First-principles data

- Ge(100)-p(2×2) (clean, buckled dimers), surface Ge atom (bonded to 3 Ge, and to C of the adsorbate; 0.5 Å below the adsorbate-free surface's top heavy atom) beside intact adsorbed hexafluoroacetylacetone (enol), surface concentration Γ = 0.78 nm⁻²: PBEsol ΔSCF on r2SCAN+rVV10 geometries (remark: its lab check passed, but had no case like this; a 3p hole stands in for the 3d one) core-level Ge 3d5/2 binding energy (from the vacuum level of the adsorbate-free surface, calibrated to one measured line) 33.81 eV, core-level Ge 3d5/2 binding-energy shift (relative to the substrate's own line) -0.01 eV
- p(2×2) asymmetric-dimer phase of clean Si0.5Ge0.5(100), surface Ge atom (bonded to 3 Si, and to Pt of the adsorbate; 0.6 Å below the adsorbate-free surface's top heavy atom) beside reacted Pt(MeCp)Me3 (split into C8H13Pt (on Ge and Si) and CH3 (on Si)), surface concentration Γ = 0.82 nm⁻²: HSE06 ΔSCF on r2SCAN+rVV10 geometries (remark: its lab check passed, but had no case like this; one random arrangement of the alloy; a 3p hole stands in for the 3d one; other products may be lower) core-level Ge 3d5/2 binding energy (from the vacuum level of the adsorbate-free surface, calibrated to one measured line) 34.57 eV, core-level Ge 3d5/2 binding-energy shift (relative to the substrate's own line) 0.63 eV